{"compound": "triclinic C8H8O2S2", "space_group": "P-1, #2", "method": "HSE", "theoretical least direct gap [eV]": 1.96, "theoretical band gap with spin-orbit coupling [eV]": 1.88}
{"compound": "monoclinic BiRh2Ca2", "space_group": "C2/c, #15", "method": "r²SCAN", "mean Bader charge (Ca) [e]": 1.36, "mean Bader charge (Rh) [e]": -1.15, "mean Bader charge (Bi) [e]": -0.42}